We ran PBEsol on SrCaHfBiO$_{6}$ (space group Cm, #8) and found that its average volume per atom is 14.1 Å³/atom.
We ran r2SCAN on UTcC$_{2}$ (space group Pnma, #62) and found that its average volume per atom is 12.1 Å³/atom.
We ran rev-vdW-DF2 on Ce$_{6}$Ge$_{3}$Br$_{4}$Cl$_{2}$ (space group C2/m, #12) and found that its average volume per atom is 30.0 Å³/atom.
When MgSc$_{2}$O (space group R3m, #160) is calculated with MACE-MPA-0 (machine-learned potential), the average volume per atom is 17.3 Å³/atom.
When Mg$_{4}$MnCd$_{3}$S$_{4}$Te$_{4}$ (space group Cm, #8) is calculated with r2SCAN, the average volume per atom is 28.4 Å³/atom.
When Pb$_{4}$Sn$_{4}$Se$_{2}$Te$_{3}$S$_{3}$ (space group C2/m, #12) is calculated with HSE06, the average volume per atom is 29.2 Å³/atom.
When Pb4Cd2TeSSe4 (space group C2) is calculated with PBEsol (remark: doubtful: it relaxed to a cell whose proportions differ from the given one's by over 8%), the average volume per atom is 26.8 Å³/atom.
When PdZn$_{5}$ (space group Amm2, #38) is calculated with SevenNet-l3i5 (machine-learned potential), the average volume per atom is 14.8 Å³/atom.
We ran GAM on Mg2Hf2ZnCd3 (space group Fmmm) and found that its average volume per atom is 20.9 Å³/atom.
When Hg$_{2}$SeTe (space group I$\bar{4}$2d, #122) is calculated with Stillinger-Weber (force field), the average volume per atom is 30.8 Å³/atom.
When Zr$_{3}$V$_{2}$Ag (space group P4/mmm, #123) is calculated with SevenNet-0 (machine-learned potential), the average volume per atom is 19.1 Å³/atom.
When MgHg$_{4}$S$_{4}$Se (space group Imm2, #44) is calculated with optPBE-vdW, the average volume per atom is 27.2 Å³/atom.
When PdNiGe (space group P2$_{1}$/m, #11) is calculated with r2SCAN, the average volume per atom is 13.5 Å³/atom.
When PbSn$_{3}$Te$_{3}$Se (space group Amm2, #38) is calculated with PBEsol, the average volume per atom is 30.4 Å³/atom.
We ran HSE06 on InAl$_{3}$As$_{2}$P$_{2}$ (space group Pmm2, #25) and found that its average volume per atom is 22.8 Å³/atom.
When LaSc3N2O3 (space group Cm) is calculated with PBEsol, the average volume per atom is 13.9 Å³/atom.